DFT results

| Compound | Symmetry | Case | Method | Remark | γ_surf [J/m^2] |
|---|---|---|---|---|---|
| Ag6Al | R-3 | (11-20) surface, 7.6 Å film | LDA | - | 1.56 |
| monoclinic V9Ir | C2/m, no. 12 | (0 1 0) facet, 8.4 Å thick | PBEsol | - | 2.89 |
| rhombohedral Sc3IrO | R-3c, no. 167 | (10-10) facet, 7.0 Å thick | r²SCAN+D3(BJ)-ATM | doubtful: it includes the strain energy of another functional's geometry | 1.61 |
| tetragonal AuSn5P4 | I4/mmm, no. 139 | (1 0 0) facet, 7.8 Å thick | PET-OMat-S (machine-learned potential) | - | 0.38 |
| tetragonal NbV4Fe5 | P4/mmm, no. 123 | (1 1 0) facet, 4.0 Å thick | PET-OMat-S (machine-learned potential) | - | 2.49 |
| Ta5Pd | P4/mmm | (110) surface, 9.3 Å film | HISS | doubtful: it includes the strain energy of another functional's geometry | 2.73 |
| orthorhombic AuCu3In | Imma, no. 74 | (0 0 1) facet, 12.7 Å thick | r²SCAN | - | 1.23 |
| clinopyroxene CaFeGe2O6 | - | (0 0 1) facet, 10.4 Å thick | MACE-MPA-0 (machine-learned potential) | - | 0.82 |
| orthorhombic LaTiO3 | Pnma, no. 62 | (1 0 0) facet, 5.6 Å thick | HSE06 | doubtful: it includes the strain energy of another functional's geometry | 1.03 |
| tetragonal KNaLaNbO5 | P4/nmm, no. 129 | (1 0 0) facet, 8.6 Å thick | MS0 | doubtful: it includes the strain energy of another functional's geometry | 0.82 |
| monoclinic Ca2Ni3O8 | C2/m, no. 12 | (1 1 0) facet, 15.0 Å thick | r²SCAN | - | 1.24 |
| hexagonal SrGa5 | P6/mmm, no. 191 | (11-20) facet, 11.4 Å thick | PBEsol | - | 0.75 |
| tetragonal Pt4Cu5 | I4/mmm, no. 139 | (1 0 0) facet, 3.9 Å thick | MEAM (force field) | - | 1.69 |
| cubic HfPdCuIn | F-43m, no. 216 | (1 1 0) facet, 13.6 Å thick | HSE06 | doubtful: it includes the strain energy of another functional's geometry | 1.65 |
| tetragonal Ir3ZnGa2 | P4/mmm, no. 123 | (1 1 0) facet, 4.3 Å thick | TM | doubtful: it includes the strain energy of another functional's geometry | 2.35 |
| tetragonal RhSn4 | I4_1/acd, no. 142 | (1 1 0) facet, 4.4 Å thick | HSE06 | doubtful: it includes the strain energy of another functional's geometry | 0.71 |
| tetragonal Ag4Al | I4/m, no. 87 | (1 1 0) facet, 13.5 Å thick | HISS | doubtful: it includes the strain energy of another functional's geometry | 1.08 |
| tetragonal MoPt3Cu2 | P4/mmm, no. 123 | (1 1 0) facet, 11.7 Å thick | HSE06 | doubtful: it includes the strain energy of another functional's geometry | 2.22 |
| triclinic Pt4Cu5Al | P-1, no. 2 | (0 0 1) facet, 11.5 Å thick | MACE-MPA-0 (machine-learned potential) | - | 1.57 |
| LaAuZn2Si | Imm2 | (010) surface, 12.7 Å film | r²SCAN+SOC | doubtful: it includes the strain energy of another functional's geometry | 1.20 |
| Co2P2O7 | C2/m | (110) surface, 15.0 Å film | PBEsol | doubtful: the cell isn't fully relaxed | 0.35 |
| trigonal KCdSbCl6 | P312, no. 149 | (11-20) facet, 3.4 Å thick | r²SCAN+SOC | doubtful: it includes the strain energy of another functional's geometry | 0.22 |
| monoclinic Y4AlCl5 | C2/m, no. 12 | (0 1 0) facet, 5.6 Å thick | HSE06 | doubtful: it includes the strain energy of another functional's geometry | 0.68 |
| PrZnSbO | P4/nmm | (100) surface, 8.2 Å film | PBEsol | - | 0.73 |